When the anation of [ZnI(H2O)5]⁺ by I⁻ to form [ZnI2(H2O)2] + 3 H2O in aqueous medium is calculated with r²SCAN-D4/SMD//B3LYP-D4 with 12 explicit outer waters (remark: the same calculation in ωB97M-V/SMD missed its lab check; the method's mean absolute error on like measurements is 2.9 log units), the log10 of the binding constant at 25 °C is -0.1.
We ran HSE06 on r²SCAN geometries on an In atom (bonded to 5 O; 3.89 Å from the defect) at an O vacancy (charge 0; the missing O was bonded to 2 In and 1 Ga; nearest metals In at 1.5 Å, In at 2.0 Å, Ga at 2.1 Å, Ga at 3.2 Å and Zn at 3.4 Å) in amorphous phase of In-Ga-Zn-O with 2:1:2 cation stoichiometry (remark: such values missed their lab check, which had only other elements; a learned potential made the glass) and found that its quadrupole coupling C_Q of ¹¹⁵In is -208 MHz.